DFT results

Crystal & Symmetry & Case & Theory & Smallest ħω of the three localized I modes in a rigid host lattice [meV] & I vibrational energy ħω (middle of three modes, frozen host lattice) [meV] & ħω_max of the three I modes (fixed host) [meV] \\
\hline
RuAl & Pm-3m & interstitial I, another low site, I takes a site of Al and pushes that atom out, I next to 7 Ru and 5 Al, host Al/Ru displaced off the lattice sites, 0.13 Å from the nearest ideal Al site & r²SCAN & 24 & 25 & 26 \\